First-principles data

| Compound | Space group | Functional | Result |
|---|---|---|---|
| TaCo2Ru | P4/mmm | DFT (r2SCAN) | nearest neighbours (Co–Ru) 2.64 Å; nearest neighbours (Ta–Co) 2.64 Å |
| monoclinic Sr-In-Ga compound Sr3In3Ga | C2/m, no. 12 | DFT (r2SCAN) | nearest neighbours (In–Ga) 2.79 Å; nearest neighbours (In–In) 3.06 Å; nearest neighbours (Sr–Ga) 3.41 Å; nearest neighbours (Sr–In) 3.45 Å |
| C16H14CdN2O6 | C2/c | r2SCAN+rVV10 | nearest neighbours (H–O) 0.98 Å; nearest neighbours (H–C) 1.08 Å; nearest neighbours (C–O) 1.25 Å; nearest neighbours (C–C) 1.33 Å; nearest neighbours (N–C) 1.33 Å; nearest neighbours (Cd–O) 2.30 Å |
| tetragonal Hf-Rh compound Hf5Rh3 | P4/mmm, no. 123 | DFT (r2SCAN) | nearest neighbours (Hf–Rh) 2.78 Å |
| tetragonal V-Ni compound V8Ni | I4/mmm, no. 139 | DFT (r2SCAN) | nearest neighbours (V–V) 2.54 Å; nearest neighbours (V–Ni) 2.56 Å |
| rhombohedral Rb3Tl3PtO8 (rubidium thallium platinum oxide) | R-3m, no. 166 | DFT (r2SCAN) | nearest neighbours (Pt–O) 2.03 Å; nearest neighbours (Tl–O) 2.29 Å; nearest neighbours (Rb–O) 2.84 Å |
| monoclinic Zr8C2N3 | C2/m, no. 12 | DFT (r2SCAN) | nearest neighbours (Zr–N) 2.22 Å; nearest neighbours (Zr–C) 2.28 Å |
| CrSn(BO3)2 | P-1 | r2SCAN+U | nearest neighbours (B–O) 1.36 Å; nearest neighbours (Sn–O) 2.02 Å; nearest neighbours (Cr–O) 2.08 Å |
| rhombohedral SrFe2O(BO3)2 | R32, no. 155 | r2SCAN+U | nearest neighbours (B–O) 1.37 Å; nearest neighbours (Fe–O) 1.78 Å; nearest neighbours (Sr–O) 2.54 Å |
| BiCdVO5 | Pna21 | DFT (r2SCAN) | nearest neighbours (V–O) 1.68 Å; nearest neighbours (Bi–O) 2.15 Å; nearest neighbours (Cd–O) 2.16 Å |
| tetragonal Mn2Ir5ZnB2 (manganese iridium zinc boride) | P4/mbm, no. 127 | DFT (r2SCAN) | nearest neighbours (Ir–B) 2.14 Å; nearest neighbours (Ir–Zn) 2.56 Å; nearest neighbours (Mn–B) 2.57 Å |
| triclinic CsAg2NbBr8 (cesium silver niobium bromide) | P-1, no. 2 | r2SCAN+rVV10 | nearest neighbours (Nb–Br) 2.50 Å; nearest neighbours (Ag–Br) 2.62 Å; nearest neighbours (Cs–Br) 3.65 Å |
| Pd8AuAs2 | C2/m | DFT (r2SCAN) | nearest neighbours (Pd–As) 2.40 Å; nearest neighbours (Pd–Au) 2.70 Å |
| ScHfAu2 | P4/mmm | DFT (r2SCAN) | nearest neighbours (Hf–Au) 2.93 Å; nearest neighbours (Sc–Au) 2.93 Å |
| orthorhombic Ti-Mo-Zn compound Ti3Mo2Zn | Cmmm, no. 65 | DFT (r2SCAN) | nearest neighbours (Ti–Mo) 2.65 Å; nearest neighbours (Ti–Zn) 2.75 Å |
| orthorhombic La-Ag-Au compound La3Ag2Au | Cmmm, no. 65 | DFT (r2SCAN) | nearest neighbours (La–Au) 3.22 Å; nearest neighbours (La–Ag) 3.26 Å |
| tetragonal Ba-Rh-Ga compound BaRh2Ga2 | I4/mmm, no. 139 | DFT (r2SCAN) | nearest neighbours (Rh–Ga) 2.47 Å; nearest neighbours (Ba–Rh) 3.45 Å |
| tetragonal Mg-In-Bi compound MgIn3Bi2 | I41/amd, no. 141 | r2SCAN+rVV10 | nearest neighbours (In–Bi) 3.09 Å; nearest neighbours (Mg–Bi) 3.09 Å; nearest neighbours (In–In) 3.16 Å |
| tetragonal Hf2Ru5GeB2 | P4/mbm, no. 127 | DFT (r2SCAN) | nearest neighbours (Ru–B) 2.20 Å; nearest neighbours (Ru–Ge) 2.59 Å; nearest neighbours (Hf–B) 2.64 Å |
| LaAuBi2 | I4/mmm | r2SCAN+rVV10 | nearest neighbours (Au–Bi) 2.96 Å; nearest neighbours (Bi–Bi) 3.30 Å; nearest neighbours (La–Bi) 3.35 Å |
| MnF3·3H2O | P21/c | r2SCAN+U+rVV10 | nearest neighbours (O–H) 0.97 Å; nearest neighbours (H–F) 1.61 Å; nearest neighbours (Mn–F) 1.82 Å |
| Zr2IrZn | Amm2 | DFT (r2SCAN) | nearest neighbours (Ir–Zn) 2.72 Å; nearest neighbours (Zr–Ir) 2.75 Å |
| Sc6NiRu2 | Fmmm | DFT (r2SCAN) | nearest neighbours (Sc–Ru) 2.73 Å; nearest neighbours (Sc–Ni) 2.74 Å |
| triclinic K2MgNp3O12 (potassium magnesium neptunium oxide) | P-1, no. 2 | r2SCAN+U | nearest neighbours (Np–O) 1.85 Å; nearest neighbours (Mg–O) 2.03 Å; nearest neighbours (K–O) 2.79 Å |